DFT results

## hexagonal Cu1 S7 Si1 Y3 in P6₃
r2SCAN meta-GGA results
mean longitudinal optical phonon energy: 34 meV

## LiTaO3 in P-1
r2SCAN meta-GGA results
mean longitudinal optical phonon energy: 85 meV

## orthorhombic Ba2 In1 Se5 Y1 in Cmc2₁
r2SCAN+rVV10 and r2SCAN results
mean longitudinal optical phonon energy: 22 meV

## cubic As1 Rh1 Ti1 in F-43m
r2SCAN meta-GGA results
mean longitudinal optical phonon energy: 38 meV

## tetragonal silver aluminium telluride (AgAlTe₂) in I-42d
r2SCAN+rVV10 and r2SCAN results
mean longitudinal optical phonon energy: 30 meV

## orthorhombic dicalcium plumbide (Ca₂Pb) in Pnma
r2SCAN meta-GGA results
mean longitudinal optical phonon energy: 17 meV

## trigonal Ga1 Ge1 H1 Sr1 in P3m1
r2SCAN meta-GGA results
mean longitudinal optical phonon energy: 40 meV

## Ba2Cu3VS6 in C2/c
r2SCAN meta-GGA results
mean longitudinal optical phonon energy: 17 meV

## monoclinic As2 Mo2 O12 Sr1 in P2₁/c
r2SCAN meta-GGA results
mean longitudinal optical phonon energy: 52 meV

## tetragonal Be1 Cd3 Te4 in I-42m
r2SCAN+rVV10 and r2SCAN results
mean longitudinal optical phonon energy: 22 meV

## zinc-blende indium(III) phosphide in F-43m
r2SCAN+rVV10 and r2SCAN results
mean longitudinal optical phonon energy: 42 meV

## monoclinic Al2 As4 Sr3 in C2/c
r2SCAN+rVV10 and r2SCAN results
mean longitudinal optical phonon energy: 24 meV